non-crystalline HfO2 with 6.7 surface OH groups per square nanometer, reaction [C2H3O2]* + HfCp2Cl2 → Cl* + [C2H3O2]Hf(C5H5)2Cl* (HfCp2Cl2 = dichlorobis(cyclopentadienyl)hafnium) at a full inhibitor layer of acetic acid (bound by AcOH + OH* → C2H3O2* + H2O; 6.7 per nm²), less one molecule per cell,, slab cell with a surface area of 1.19 nm²
functional: ωB97M-V//r²SCAN+rVV10
remark: not checked against measurements; one patch of a glass that a learned potential made
final-state energy with products adsorbed, relative to reactants at infinite separation: 0.05 eV